{"formula": "BaMnCoAs2", "sg": "No. 119", "xc": "SevenNet-l3i5 (machine-learned potential)", "volume per atom [Å³ per atom]": 20.6}
{"formula": "TaMo3S8", "sg": "No. 187", "xc": "r2SCAN+D3(BJ)", "a-axis lattice constant [Å]": 3.210, "unit-cell edge length c [Å]": 24.54}
{"formula": "A15 Mo3Ge", "case": "Ge-site Sn, 1 in 8", "xc": "LDA", "electronic density of states near the Fermi level (within about 0.4 eV) [states/eV per atom]": 0.522}
{"formula": "(111)-oriented Cu3Au-type PtNi3 surface", "case": "6.3 Å film", "xc": "LDA", "remark": "doubtful", "electronic density of states near the Fermi level (within about 0.2 eV) [states/eV per atom]": 2.035}
{"formula": "(100)-oriented MnP-type CrP surface", "sg": "No. 62", "case": "10.6 Å film", "xc": "PBE", "remark": "doubtful: it includes the strain energy of another functional's geometry", "surface energy per unit area [J/m2]": 2.54}
{"formula": "Hf3CN2", "sg": "No. 182", "xc": "PBEsol", "a-axis lattice constant [Å]": 5.455, "unit-cell edge length c [Å]": 5.423, "density [g/cm^3]": 13.68, "mean NN distance [Å]": 2.268, "shortest interatomic distance [Å]": 2.268}
{"formula": "SnSSe", "sg": "No. 156", "case": "ultrathin sheet, 3 layers", "xc": "HSE06@PBE", "remark": "doubtful", "ionization potential (IP) [eV]": 6.36}
{"formula": "FePdPb4", "sg": "I422", "xc": "r²SCAN", "electronic density of states near the Fermi level (within about 0.4 eV) [states/eV per atom]": 0.638, "electron spin polarization in an energy window around E_F [%]": -36.76, "maximum site-projected spin moment [Bohr magnetons]": 3.024}
{"formula": "Ga4AlP4As", "sg": "No. 160", "xc": "PBEsol", "bulk modulus B_0 [GPa]": 82}
{"formula": "YAlO3", "sg": "No. 167", "xc": "PBE0@PBE", "calculated lowest direct bandgap [eV]": 7.750}
{"formula": "NbWS4", "case": "neutral W antisite on the Nb site in a sheet, 36-atom cell", "xc": "PBE", "work function [eV]": 5.88}
{"formula": "MoSeTe", "sg": "R3m", "case": "sheet, 1 layer", "xc": "PBE+D3(BJ)", "remark": "doubtful", "electron affinity (EA) [eV]": 3.38}
{"formula": "WS2", "case": "sheet", "xc": "PBEsol", "electron affinity (EA) [eV]": 3.80}
{"formula": "(11-20)-oriented MgZnO2 surface", "sg": "No. 166", "case": "4.5 Å film", "xc": "PBEsol", "ionization potential (IP) [eV]": 4.46}
{"formula": "Pb4TeS3", "sg": "Pm-3m", "xc": "LDA (VWN)", "remark": "doubtful: it includes the strain energy of another functional's geometry", "formation energy referenced to the Fm-3m phases of PbS and PbTe [meV atom⁻¹]": 72.53}
{"formula": "BiSb3Te6", "case": "ultrathin sheet", "xc": "PW91", "electron affinity (EA) [eV]": 4.43}
{"formula": "Mg2SnZrO6", "sg": "No. 87", "xc": "r²SCAN", "remark": "doubtful", "direction-averaged hole mass m_h (harmonic mean) [m0]": 1.548}
{"formula": "(10-10)-oriented WZ InP surface", "case": "14.6 Å film", "xc": "PBEsol", "electron affinity (EA) [eV]": 4.28, "observed": "InP (F-43m): electron affinity 4.4 eV (approximate value)"}
{"formula": "InGa2Al2N5", "sg": "No. 8", "xc": "PBEsol", "electron effective mass m* [m0]": 0.19}
{"formula": "(110)-oriented Hf4TiN5 surface", "sg": "No. 139", "case": "6.7 Å film", "xc": "PBEsol", "mean NN distance [Å]": 2.147, "distance between the top and bottom atomic planes of the slab [Å]": 4.696, "shortest interatomic distance [Å]": 1.986}
{"formula": "(100)-oriented MgCoO2 surface", "sg": "No. 31", "case": "8.2 Å film", "xc": "PBE", "remark": "not the ground state", "surface energy per unit area [J/m2]": 0.95}
{"formula": "W2AlN", "sg": "No. 194", "xc": "PET-MAD-S 1.6 (machine-learned potential)", "lowest Γ-point phonon frequency excluding acoustic modes (imaginary reported as negative) [cm^-1]": 51.96}
{"formula": "HfZrTiS6", "sg": "R3", "xc": "LDA", "electron effective mass m* [m0]": 0.61}
{"formula": "TaSiC2", "sg": "R3m", "case": "(11-20) surface, 4.8 Å film", "xc": "PBEsol", "surface energy per unit area [J/m2]": 2.13}
{"formula": "(001)-oriented SnF2 surface", "sg": "No. 92", "case": "10.7 Å film", "xc": "RPBE", "ionization potential (IP) [eV]": 5.48}
{"formula": "MgCu3S2Se2", "sg": "No. 156", "case": "Mg-site Bi, 1 in 4", "xc": "r²SCAN", "electronic density of states near the Fermi level (within about 0.4 eV) [states/eV per atom]": 0.579}
{"formula": "InCu3O2", "sg": "No. 166", "xc": "MACE-MPA-0 (machine-learned potential)", "lowest Γ-point phonon frequency excluding acoustic modes (imaginary reported as negative) [cm^-1]": 37.46}
{"formula": "(11-20)-oriented PdInSn2 surface", "sg": "No. 164", "case": "6.7 Å film", "xc": "PBE", "calculated band gap [eV]": 0.00}
{"formula": "wurtzite GaN", "sg": "No. 186", "case": "neutral H at an interstitial site, 36-atom cell", "xc": "PBE", "largest displacement of a host atom [Å]": 0.544}
{"formula": "SrCaCd4Sb4", "sg": "No. 12", "xc": "MACE-MPA-0 (machine-learned potential)", "heat of formation [eV atom⁻¹]": -0.49}
{"formula": "(100)-oriented HfTiO4 surface", "sg": "No. 113", "case": "9.5 Å film", "xc": "PBE", "electron affinity (EA) [eV]": 4.61}
{"formula": "tetragonal WSi2", "sg": "I4/mmm", "case": "Nb substituting for W, under +2% of biaxial strain in the (001) plane, 1 in 9", "xc": "r²SCAN", "electronic density of states near the Fermi level (within about 0.4 eV) [states/eV per atom]": 0.160}